[rev-vdW-DF2] RuCl4 adsorbed on Ru(0001) precovered with 11.8 Si per nm², 1.02 nm² cell (remark: it may split as it lands; the layer has a lower arrangement that the search missed): minimum bond length from adsorbed-species ruthenium to surface silicon = 2.20 Å, minimum bond length from adsorbed-species chlorine to surface silicon = 2.20 Å, maximum Ru–Cl bond distance in the adsorbate = 2.44 Å